DFT results

Ta2O5 (space group Cmmm), As replacing O (site 3 of 3), 1 of 20 replaced by r2SCAN -> total spin moment per cell 1 μ_B, largest single-site spin moment (m_max) 0.380 μ_B
bcc In, substitutional Bi dopant, 1 of 32 replaced by PBEsol -> substitution energy 0.02 eV
CdHgSe2(11-20) surface (space group P3m1), film 4.4 angstroms in thickness by HSE06 -> calculated electronic band gap 2.53 eV
WMoSi4(010) surface (space group Cmmm), film 7.8 angstroms in thickness by PBEsol -> ⟨d_NN⟩ 2.533 angstrom, slab thickness between the outermost nuclei 6.319 angstrom, separation of the closest pair of atoms 2.521 angstrom
Nb2C(10-10) surface (space group P-3m1), film 5.4 angstroms in thickness by PET-OMat-S (machine-learned potential) -> γ_surf 2.68 J m⁻²
NbP (space group Imm2), Si replacing P (site 1 of 2), doped at 1 in 18, biaxially strained by +0.75% in the (100) plane by PBEsol -> length of lattice vector a 3.302 angstrom, unit-cell parameter b 3.344 angstrom, c 11.37 angstrom, mean distance between the dopant and its 6 nearest neighbours 2.564 angstrom, relative change in volume per atom 0.059 %
In4Se3S (space group Pm) by PBE+D3(BJ) -> volume per atom 28.5 Å³/atom
Zr3Ga2(100) surface (space group P4/mbm), film 7.3 angstroms in thickness by PBE -> work function Φ 3.31 eV
Si2CO6 (space group C2), neutral vacancy on the C sublattice, 36-atom simulation cell by PBEsol -> average outward movement of the atoms coordinating the defect site 0.033 angstrom, largest displacement magnitude among host-lattice atoms 0.354 angstrom
rock-salt MgO(110) surface, film 4.5 angstroms in thickness by PBE -> γ_surf 2.27 J m⁻²; vs lab value: MgO (Fm-3m): surface energy 1.2 J/m² (single crystal, solid-vapour)
BiGaO3(11-20) surface (space group R3c), film 8.3 angstroms in thickness by PBEsol+D3 -> E_vac − E_VBM 6.37 eV
Ga2AlAs3(010) surface (space group Imm2), film 18.1 angstroms in thickness by HSE06@PBE -> calculated lowest direct band-gap energy E_dir 1.877 eV